Computed values

Crystal, Symmetry, Case, Functional, V/N [Å³ per atom]
ordered Sn0.5Si0.5O2, #216, at 0.5 GPa, DFT-PBEsol, 22.4
ordered ZnTe0.25Se0.75, #215, -, PBEsol+D3, 23.6